{"compound": "InGaZnO4 quenched into the amorphous state at 3 K ps⁻¹", "system": "H atom (neighbours Ga at 1.52 Å (which has 3 O), Zn at 2.18 Å (4 O); nearest O at 2.04 and 2.60 Å) at an O vacancy holding one H (charge -1; as H on metal; the missing O was bonded to 1 In, 1 Ga and 2 Zn; nearest metals Ga at 1.2 Å, Ga at 1.7 Å, Ga at 2.8 Å, Zn at 3.0 Å and In at 3.3 Å)", "method": "HSE06 on r²SCAN geometries", "remark": "such values missed their lab check, which had only other elements; a learned potential made the glass; it may ionize in a larger cell; metals trap two of the electrons, and in HSE06 such forms are almost never as stable as charge +1", "²H quadrupole coupling constant C_Q [MHz]": 0.078, "asymmetry parameter of the nuclear quadrupole interaction": 0.13}